First-principles data

amorphous GeSe2, one H2O molecule by r²SCAN+rVV10 (remark: not checked against measurements; a learned potential made the glass) => median lowest-site insertion energy E_ins (5 cells, free-gas reference, negative = bound) -0.56 eV, solution energy E_sol including ZPE at the lowest-energy site (vs. the free gas, negative = bound, median of 5 cells) -0.48 eV
a-TiSi₂O₆, one CO2 molecule by r²SCAN+rVV10 (remark: not checked against measurements; a learned potential made the glass; for the intact gas, which may also react with the glass; in some cells counted from a lower form of the glass) => median lowest-site insertion energy E_ins (5 cells, free-gas reference, negative = bound) -0.52 eV, solution energy E_sol including ZPE at the lowest-energy site (vs. the free gas, negative = bound, median of 5 cells) -0.50 eV